Calculations on the reaction C4H9S* → C4H8 + S* + H* at a full inhibitor layer of butanethiol (bound by BuSH + OH* → C4H9S* + H2O; 3.3 per nm²) on amorphous HfO2 surface with an OH density of 6.7 nm⁻² (cell footprint 1.19 nm²) with ωB97M-V//r2SCAN+rVV10 (remark: r2SCAN+rVV10 missed its lab check on layers' densities and losses; one patch of a glass that a learned potential made) yield a reaction barrier of 2.48 eV, a reaction energy excluding product desorption of 1.06 eV, an E_rxn, separated final state of 1.86 eV and an energy required to desorb the gaseous product of 0.80 eV.

Calculations on the etch step CF4(g) → CF3 (on 1 O) + F (on 1 Ti) (CF4 breaking its C-F bond) on bare anatase TiO2(101) (simulation cell with a 1.16 nm² cross-section parallel to the surface) with HSE06-D3(BJ)//r2SCAN+rVV10 (remark: not checked against measurements) yield an energy barrier from the adsorbed state of 2.65 eV, a relative energy of the transition state, with the separated reactants as zero of 2.43 eV, a reverse activation energy of 3.63 eV and an overall activation barrier (maximum energy increase from any state to a subsequent one) of 2.65 eV.

With RPBE//r2SCAN+rVV10, we obtain for the etch step *TiF3 + *F → TiF4(g) (the Ti is an adatom, and takes F from the terrace) on Ti(0001) with 0.8 F per nm² on its terrace (1.19 nm² cell) (remark: not checked against measurements; a higher saddle may lie on the way; its electronic state is in doubt; r2SCAN+rVV10's magnetism here may be an artefact) an energy barrier of 0.56 eV, a reverse activation energy from the adsorbed products of 0.17 eV and an effective activation energy Ea,eff (largest uphill climb from any state to a later one, desorption included) of 2.31 eV.

Calculations on the etch step (*O)2SiF2 + HBr(g) → (*O)SiBrF2 + *OH (HBr breaking the Si-O back bond; once the site has reacted with 1 HF) on α-cristobalite SiO2 cut along the (101) plane and hydroxylated to 4.9 Q³ Si–OH groups per nm² (computational cell spanning 1.63 nm² in the surface plane) with HSE06-D3(BJ)//r2SCAN+rVV10 with a ωB97M-V cluster correction (remark: r2SCAN+rVV10 missed its lab check on barriers) yield an activation energy Ea with respect to the adsorbed reactant state of 1.64 eV, a transition-state energy minus the sum of the isolated reactant energies of 1.21 eV and a reverse activation energy of 0.93 eV.

Calculations on the reaction GeH2(g) + H* → GeH3* (insertion in a surface bond) at a surface Ge atom on H-covered Ge(110) (1.36 nm² cell) with rev-vdW-DF2//r2SCAN+rVV10 (remark: not checked against measurements) yield an energy barrier measured from the adsorbed state of 0.08 eV, a ΔE‡ measured from the infinitely separated reactants of -0.84 eV and a reverse activation energy of 1.21 eV.

With HSE06-D3(BJ)//r2SCAN+rVV10, we obtain for the reaction SiH2Cl* + H* → SiH2* + HCl(g) (elimination from an adsorbed fragment; the group's Cl leaves with the other site's H, and its Si atom bonds to that site) at two bonded surface atoms (Si-SiH2Cl and Si-H) on otherwise hydrogen-terminated Si(110) surface (cell cross-section 1.25 nm² parallel to the surface) (remark: not checked against measurements; a lower path may exist) an activation energy Ea of 2.88 eV and a reverse activation energy from the adsorbed products of 0.59 eV.

Calculations on the etch step (*N)2SiF2 + HF(g) + NH3(g) → (*N)SiF3 + *NH + NH3(g) (HF breaking the Si-N back bond, with NH3 as the proton's relay; once the site has reacted with 1 HF; the site also has a dative bond to *NH2) on β-Si3N4(0001) (OH: 6.0 nm⁻², NH: 6.0 nm⁻²) (computational cell spanning 1.50 nm² in the surface plane) with rev-vdW-DF2//r2SCAN+rVV10 (remark: r2SCAN+rVV10 missed its lab check on barriers; a higher saddle may lie on the way; a lower adsorbed state, with the proton already passed, may exist; a lower path may exist; a proton is already shared or passed in the adsorbed state; the saddle covers only a later part of the step; the surface is metastable, as it has a lower form) yield an activation energy Ea with respect to the adsorbed reactant state of 1.67 eV.

With rev-vdW-DF2//r2SCAN+rVV10, we obtain for the reaction Ru(PhEt)(Et-chd) → Ru(PhEt)* + Et-chd* (Ru(PhEt)(Et-chd) = (1-ethyl-1,4-cyclohexadiene)(ethylbenzene)ruthenium) at a full inhibitor layer of ethanol (bound by EtOH → C2H5O* + ½ H2; 6.7 per nm²) on clean TiN(100) (cell footprint 1.78 nm²) (remark: not checked against measurements; a surface atom is drawn up, over an unknown barrier; from a constrained structure, not a true saddle; its electronic state is in doubt) a reaction barrier from the adsorbed state of 6.92 eV.